PBEsol run on Hf₃TaNi₂ [#42], neutral hafnium vacancy (V_Hf) (next to 7 Hf, 4 Ni and 4 Ta), 36-atom cell finished: density of states within about 0.4 eV of the Fermi energy = 0.954 states/eV per atom
r²SCAN run on Sr₅Al₅Sn [#187], neutral aluminum vacancy (V_Al) (6-fold site), 44-atom cell finished: density of states within about 0.4 eV of the Fermi energy = 0.328 states/eV per atom
PBEsol run on Zr₃In [#194] (remark: doubtful: the average over energy may be far from the value at the Fermi level itself, and can even change the other way) finished: density of states within about 0.4 eV of the Fermi energy = 0.923 states/eV per atom
HISS run on Y2HfN3 [P-3m1], Ta substituting for Hf, 1 in 4 finished: density of states within about 0.4 eV of the Fermi energy = 0.177 states/eV per atom